Q: What does r²SCAN give for Hf₄AlC₂Se (#187)?
A: The mean density of states in a window of roughly ±0.2 eV centred on EF is 0.181 states/eV per atom.

Q: What does HSE give for K₂TeBr₄I₂ (#12)?
A: The shortest nearest-neighbor distance is 2.712 angstrom.

Q: What does vdW-DF3-opt1 give for La10ZnAgPb6 (P-31m)?
A: The formation energy per atom is -0.57 eV per atom.

Q: What does GGA-PBEsol give for the (11-20) surface of Ti4AuC2Sb (P-6m2) (7.8 Å film)?
A: The mean density of states in a window of roughly ±0.2 eV centred on EF is 0.628 states/eV per atom.

Q: What does r²SCAN give for substitutional phosphorus on the sulfur site (P_S) (site 2 of 3) in Mg₆S₅Se (#12) (1 in 20)?
A: The total spin moment per cell is 1 Bohr magnetons and the highest spin magnetic moment among all atomic sites is 0.452 Bohr magnetons.

Task: estimate the r²SCAN+SOC result for Hf₄MoPd (#123).
Answer: mean density of states in a window of roughly ±0.2 eV centred on EF 1.204 states/eV per atom

Task: estimate the GGA-PBEsol result for ordered Ru₂Si₁.₅Ge₁.₅ (#21).
Answer: volume 14.4 A^3/atom

Q: What does SCAN0 give for substitutional tellurium on the selenium site (Te_Se) (site 7 of 7) in Sn₃PtSSe₇ (#1) (1 in 14) (remark: doubtful)?
A: The computed largest spacing between adjacent energy levels near the Fermi level is 1.473 eV and the computed ε(lowest unoccupied) − ε(highest occupied) is 1.473 eV.

Q: What does HSE give for ZrNbO₄F (#12)?
A: The average distance from Nb to its 4 nearest neighbors is 1.833 angstrom.

Q: What does r²SCAN+rVV10+SOC give for PdPtSi2 (Pmn21)?
A: The volume is 14.8 A^3/atom.

Task: estimate the GGA-PBEsol result for Fe₄Ir (#87).
Answer: mean density of states in a window of roughly ±0.2 eV centred on EF 0.955 states/eV per atom, near-EF spin polarization 3.21 %, GH 104.1 GPa, Young's modulus E in the Hill approximation 268.2 GPa, elastic stiffness coefficient c11 346.7 GPa and elastic stiffness coefficient c12 128.2 GPa

Q: What does HSE give for a neutral C interstitial in Ca2PtAl3 (R-3m) (24-atom cell, from the pure elements) (remark: doubtful: it includes the strain energy of another functional's geometry)?
A: The formation energy E_f is 2.47 eV.

Task: estimate the PET-OMat-S+D3(BJ) (machine-learned potential) result for In₂Ga₄As₃Sb₃ (#157).
Answer: bulk elastic modulus 52 GPa

Q: What does HSE give for Cs₂TeCl₄I₂(101) surface (#139) (12.5 Å film)?
A: The computed minimum vertical band gap is 2.764 eV.

Task: estimate the r²SCAN result for ordered In₀.₈Al₀.₂P₀.₄Sb₀.₆(100) surface (#5) (4.9 Å film).
Answer: surface energy per unit area 0.77 J/m^2

Q: What does SCAN+rVV10 give for the (100) surface of Sn2HgBi2 (P-1) (4.4 Å film) (remark: doubtful)?
A: The electron work function is 4.29 eV.